Simulation summary

Cd2Zn2S3Te (Pm); r2SCAN; lattice constant a: 6.735 Å; b lattice parameter: 4.112 Å; lattice parameter c: 7.092 Å
HfMo3Se2Te6 (P3m1), Sb(Te) defect (site 6 of 6), 1 in 24; r2SCAN+rVV10; lattice constant a: 3.541 Å; lattice parameter c: 27.97 Å; average distance from the impurity site to the 3 nearest atoms: 3.037 Å; volume change per atom: -0.633 %
In2AlAs3 (Cm); r2SCAN; lattice constant a: 7.292 Å; b lattice parameter: 12.64 Å; lattice parameter c: 4.207 Å
Ca2Au4AgAl3 (C222), Hg substituting for Al (5-fold site), 1 in 9; r2SCAN; lattice constant a: 6.199 Å; b lattice parameter: 6.117 Å; lattice parameter c: 11.02 Å; average distance from the impurity site to the 5 nearest atoms: 2.845 Å; volume change per atom: 1.354 %